Calculations on a Ga-on-Zn substitution in Li₄Zn₄As₃P (P-43m) (with 6.25% gallium) with PBE (remark: doubtful: the moment doesn't fit the electron count, so bands are partly filled on this k-mesh) yield a total spin magnetic moment of the cell of 0.748 μ_B and a maximum local spin moment of 0.144 μ_B.
With PBEsol, we obtain for a Te-on-I substitution in CsCl-type RbI (1 out of 16) a total spin magnetic moment of the cell of 1 μ_B and a maximum local spin moment of 0.716 μ_B.
Calculations on a Ru-on-Co substitution in half-Heusler HfCoBi (1 out of 8) with r2SCAN (remark: doubtful) yield a total spin magnetic moment of the cell of 0.408 μ_B and a maximum local spin moment of 0.030 μ_B.
With PBE, we obtain for a neutral Ta-site vacancy in TaNbO₅ (Immm) (42 atoms per supercell) (remark: doubtful: the moment doesn't fit the electron count, so bands are partly filled on this k-mesh) a total spin magnetic moment of the cell of 2.4 μ_B and a maximum local spin moment of 0.599 μ_B.